Computed values

detailed balance with unit sticking on rev-vdW-DF2 gives SiH2I2 adsorbed on Ni/Si-terminated NiSi(111) (remark: this method missed its lab check on binding energies; some starts fell apart, so it may be short-lived) a log10 k_des(200 °C) in s⁻¹ of 10.1, a log10 k_des(300 °C) in s⁻¹ of 11.2 and a log10 k_des(400 °C) in s⁻¹ of 11.9.
r2SCAN+rVV10 gives the reaction BuSH → SH* + C4H9* (BuSH = butanethiol) on Ru(0001) precovered with one monolayer of H in threefold fcc hollows (1.01 nm² surface unit cell) a C–S separation at the saddle point for the bond that breaks of 2.68 Å and a lower bound on the saddle-point imaginary frequency of 99 cm⁻¹.
CCSD(T)//ωB97X-D3(BJ) gives gaseous RhF(CO)3 (name: tricarbonylfluororhodium) (remark: not checked against measurements) a vertical IP of 9.33 eV, an adiabatic ionization energy of 9.16 eV, a vertical EA of 0.82 eV, an adiabatic electron affinity EA_ad of 1.25 eV and a VDE of the anion of 1.98 eV.
r2SCAN ΔSCF on r2SCAN+rVV10 geometries predicts that a surface Ir atom (bonded to 9 Ir, and to C of the adsorbate; 0.1 Å above the adsorbate-free surface's top heavy atom) beside the adsorbed product of the step Me* → CH2* + H* (earlier: Me is adsorbed alone) on clean Ir(111) (adsorbed at a surface density of 0.98 × 10¹⁴ per cm²) (remark: the product may have lower forms) has an Ir 4f7/2 binding energy (referenced to the Fermi level, calibrated to one measured line) of 60.56 eV, an Ir 4f7/2 binding energy shift relative to the substrate peak of -0.25 eV, a ΔBE_initial(Ir 4f7/2) vs. substrate peak of -0.35 eV and a ΔBE_final(Ir 4f7/2) vs. substrate peak of 0.10 eV.
PBEsol + Boltzmann transport with a constant mean free path gives Pd8In2Se (#123) (r2SCAN-optimized geometry) (remark: not checked against measurements) a transverse ordinary magnetoresistance Δρ/ρ0 (three-axis mean, B × mean free path = 100 T·nm) of 1.6 %, a transverse ordinary magnetoresistance Δρ/ρ0 (three-axis mean, B × mean free path = 1000 T·nm) of 41 %, an orbital contribution to the longitudinal magnetoresistance at Bλ = 100 T nm, averaged over x, y and z of 0.70 % and an orbital contribution to the longitudinal magnetoresistance at Bλ = 1000 T nm, averaged over x, y and z of 17 %.
transition-state theory on rev-vdW-DF2//r2SCAN+rVV10 predicts that the reaction O-H* + Ru(chd)(CO)3 → O-Ru(CO)3(chd·H)* (Ru(chd)(CO)3 = tricarbonyl(1,3-cyclohexadiene)ruthenium) on methylated a-SiO2 representing SiOCH, with surface densities of 2.8 nm⁻² for Si-CH3 and 1.4 nm⁻² for OH (10 Pa gas pressure, 1.45 nm² cell) (remark: this method missed its lab check on sticking probabilities; one patch of a glass that a learned potential made; the product can fall back, so it assumes a further step that takes 1 s; the slab may have a lower form) has a base-10 logarithm of the per-site net rate in s⁻¹ at 150 °C, assuming no competing reactions of -13.4, a base-10 logarithm of the per-site net rate in s⁻¹ at 250 °C, assuming no competing reactions of -13.8, a base-10 logarithm of the per-site net rate in s⁻¹ at 350 °C, assuming no competing reactions of -14.1 and a base-10 logarithm of the per-site net rate in s⁻¹ at 450 °C, assuming no competing reactions of -14.3.
r²SCAN predicts that Si_Ga–H_i in zinc-blende GaAs (charge 0, C3v symmetry, local vibrational mode: the highest of 3, mainly a stretch of Si-H) has a Δω_harm (H→D at the defect) of -539.6 cm⁻¹, a ratio of harmonic wavenumbers before and after replacing the H atom in the defect with deuterium of 1.394 and an isotopic shift Δν in the harmonic approximation (³⁰Si relative to ²⁸Si at the Si atom of the defect) of -1.8 cm⁻¹.
ωB97M-V//ωB97X-D3(BJ) predicts that the gas-phase formation of In(SiCl3)Cl2 and HCl from InCl3 and SiHCl3 by silylation (remark: not checked against measurements) has an activation enthalpy at 298 K relative to the separated reactants on the singlet surface of 155.1 kJ/mol.